{"formula": "Ru substituting for Al at the Σ5 (210)[001] symmetric tilt grain boundary in L1_2-Al₃Sc", "case": "substituting for Al 3.9 Å from the boundary plane, one solute atom per 1.12 nm²", "xc": "r2SCAN", "remark": "not checked against measurements", "segregation energy from a substitutional site in bulk Al3Sc (negative if bound) [eV]": -0.15}